Within r2SCAN, a neutral S vacancy (4-fold site) in MnBiS2Br (C2/m) (30-atom cell, from the pure elements) (remark: not the ground state) is found to have an energy of formation of 2.3 eV.

Within r2SCAN, a neutral Al vacancy (site 2 of 3) in GaAlAs2 (P1) (24-atom cell, from the pure elements) (remark: doubtful) is found to have an energy of formation of 4.2 eV.

A neutral vacant Zn site (Va_Zn) (6-fold site) in Zn13Al2 (R-3m, no. 166) (30-atom cell, Al-rich) was studied in LDA (remark: doubtful: it includes the strain energy of another functional's geometry), where its energy of formation equals 0.7 eV.